r²SCAN+rVV10 predicts that La8PSe4S3 (space group R-3m) has a Bader volume averaged over La sites of 23.0 Å³, a Bader volume averaged over P sites of 31.1 Å³, a Bader volume averaged over Se sites of 33.0 Å³ and a Bader volume averaged over S sites of 28.2 Å³.
DFT-r2SCAN gives Ta3Ru2Pt (space group Cmmm) a computed band gap including spin-orbit coupling of 0.00 eV.
DFT-r2SCAN gives BaCuGaGe2 (space group I-4m2) an interband contribution to ε_2 at 3 eV of 15 and an interband contribution to ε_2 at 5 eV of 8.3.
DFT-r2SCAN gives Pd3Ga (space group Cmcm) an average volume per atom of 14.8 A^3/atom.
DFT-r2SCAN gives Mg6NiPt5 (space group Cmmm) a C44 of 86.4 GPa, a C55 of 87.0 GPa and a C66 of 78.1 GPa.
r²SCAN shifted to the HSE06 gap predicts that MgCd2P2 (space group P-3m1) has a n_∞ of 3.45, a high-frequency dielectric constant ε_∞ of 11.9, an index of refraction at 589 nm of 4.35, a long-wavelength refractive-index anisotropy of 0.215, a refractive-index anisotropy at 589 nm of 0.321 and a direct absorption edge (α = 1 μm⁻¹) of 1.23 eV.
DFT-r2SCAN predicts that V6WMo5 (space group Immm) has a C44 of 43.4 GPa, a C55 of 117 GPa and a C66 of 42.8 GPa.
r²SCAN+rVV10 gives C13H14FNO6 (space group P-1) an electron effective mass of 9.10 m0.
r²SCAN+rVV10 gives BaLaAlSe4 (space group P21/m) a Bader volume averaged over Ba sites of 27.8 Å³, a Bader volume averaged over La sites of 22.2 Å³, a Bader volume averaged over Al sites of 5.6 Å³ and a Bader volume averaged over Se sites of 36.5 Å³.
r²SCAN+U gives LiFeSe4O10 (space group Pnc2) a heat of formation of -1.16 eV/atom.
r²SCAN+rVV10 shifted to the HSE06 gap gives C4H9NO4S (space group Pc) a n_∞ of 1.63, a high-frequency dielectric constant ε_∞ of 2.66, an index of refraction at 589 nm of 1.65, a long-wavelength refractive-index anisotropy of 0.108, a refractive-index anisotropy at 589 nm of 0.114 and a constringence of 53.
r²SCAN+rVV10 predicts that CsGdZnTe2Se (space group Cmcm) has an average volume per atom of 33.3 A^3/atom.
DFT-r2SCAN gives Rb2Lu2(Te4O10)(TeO3)2 (space group P-1) a Bader volume averaged over Rb sites of 28.4 Å³, a Bader volume averaged over Lu sites of 12.0 Å³, a Bader volume averaged over Te sites of 19.3 Å³ and a Bader volume averaged over O sites of 17.1 Å³.
r²SCAN+U predicts that TlYPuCl6 (space group P-31c) has an EFG tensor eigenvalue V_zz for Tl of 0.58 ×10²¹ V/m², a Tl-site field-gradient asymmetry parameter of 0.00, an EFG tensor eigenvalue V_zz for Y of 0.054 ×10²¹ V/m², an Y-site field-gradient asymmetry parameter of 0.00, an EFG tensor eigenvalue V_zz for Cl of -3.68 ×10²¹ V/m² and a Cl-site field-gradient asymmetry parameter of 0.61.
DFT-r2SCAN predicts that Sc6PdC4 (space group Cmcm) has a lightness (L*) of 74, a redness (a*) of -1, a yellowness (b*) of 7 and a C* (CIELAB color) of 7.
r²SCAN+U gives AgCu2IrCl8 (space group P-1) a closest Cu–Cl contact distance of 2.23 Å, a closest Ir–Cl contact distance of 2.32 Å and a closest Ag–Cl contact distance of 2.49 Å.
DFT-r2SCAN gives Ti6Ga2As (space group P-62m) an interband contribution to ε_2 at 3 eV of 16 and an interband contribution to ε_2 at 5 eV of 9.0.
r²SCAN+rVV10 predicts that La4PTe3 (space group I4/mmm) has a computed electronic band gap of 0.00 eV.
DFT-r2SCAN gives Ru(Se2O5)(SeO4) (space group Cc) a hole effective mass m_h* at 14° from [100] of 4.1 m0, an effective hole mass parallel to b of 4.3 m0 and a hole eff. mass (14° from ab-plane normal) of 5.3 m0.
DFT-r2SCAN predicts that Ba3Zn4Sn2 (space group C2/m) has a C11 of 63.2 GPa, a C12 of 20.2 GPa, a C13 of 23.3 GPa, a C22 of 76.0 GPa, a C23 of 21.7 GPa and a C33 of 64.5 GPa.
GW (G0W0 from r²SCAN) gives zinc zirconate (space group R-3c) a computed electronic band gap of 5.70 eV.
DFT-r2SCAN gives CuZnRhF6 (space group P4_2nm) an elastic shear modulus of 25.5 GPa, a Young's modulus (Y) of 71.1 GPa, a Poisson's ratio ν of 0.39, a mass density of 5.31 g cm⁻³, a bulk modulus −V(∂P/∂V) of 108 GPa and a universal anisotropy index (5G_V/G_R + K_V/K_R − 6) of 2.4.
DFT-r2SCAN gives ScSn3 (space group Cmcm) (remark: metallic, and in good metals electrons carry most of the heat) a Pugh's ductility index (B/G) of 1.78, a longitudinal wave velocity of 4.11 km/s, a sound velocity v_T (shear mode) of 2.33 km/s, a mean acoustic wave velocity of 2.59 km/s, a Debye temperature (Θ_D) of 265 K and a κ_L,min of 0.58 W m-1 K-1.
r²SCAN+U+rVV10 gives RbBa2CrCl8 (space group P-1) a maximum spin moment within an atomic sphere of 2.73 μB.
DFT-r2SCAN predicts that ScZr3Rh12 (space group P4/mmm) has an occupation n_3d per Sc atom of 1.8, a Sc 3d-band center vs. E_F (occupied states) of -2.49 eV, an occupation n_4d per Zr atom of 2.9, a Zr 4d-band center vs. E_F (occupied states) of -2.95 eV, an occupation n_4d per Rh atom of 8.3 and a Rh 4d-band center vs. E_F (occupied states) of -2.60 eV.
r²SCAN+rVV10 gives BaCaBiI (space group R-3m) an average volume per atom of 42.9 A^3/atom.
DFT-r2SCAN predicts that Mg4Pd5Al (space group P4/mmm) has a g(E_F) of 0.31 per eV per atom.
DFT-r2SCAN gives AgTe2F9 (space group P-1) a ⟨q_Bader⟩(Ag) of 0.87 e, a ⟨q_Bader⟩(Te) of 2.78 e and a ⟨q_Bader⟩(F) of -0.71 e.
DFT-r2SCAN predicts that Ba2Ga5Ge3 (space group P-4m2) has an interband contribution to ε_2 at 3 eV of 19 and an interband contribution to ε_2 at 5 eV of 6.3.
DFT-r2SCAN gives Ag4ZnIn2 (space group C2/m) a Bader volume averaged over Ag sites of 19.0 Å³, a Bader volume averaged over Zn sites of 15.2 Å³ and a Bader volume averaged over In sites of 21.6 Å³.
DFT-r2SCAN predicts that Ni2RhIr (space group Pmm2) has a closest Ni–Ir contact distance of 2.49 Å and a closest Ni–Rh contact distance of 2.51 Å.
r²SCAN+rVV10 gives GaSnBi2 (space group P4/mmm) a real relative permittivity (n² − k²) at 633 nm of -27 and an imaginary permittivity ε″ at 633 nm of 34.